First-principles data

Task: estimate the r2SCAN+rVV10 result for a surface Ti atom (bonded to 8 Si, and to Cl of the adsorbate; 0.1 Å above the adsorbate-free surface's top heavy atom; one of 2 alike) beside intact adsorbed TaCl5 on pristine (001) facet of C54-type TiSi2 (0.64 nm⁻² coverage) (remark: the thin slab distorts; the surface is metastable, as it has a lower form; at best metastable, as a reacted form is lower).
Answer: shortest Ti–Si bond length 2.60 Å, longest Ti-Si bond distance 2.85 Å and substrate–adsorbate bond distance d(Ti–Cl) 2.65 Å